Computed values

crystal	system	method	work function [eV]
hafnium vanadium selenide HfVSe4	two-dimensional (2D) nanosheet	GGA-PBEsol	5.35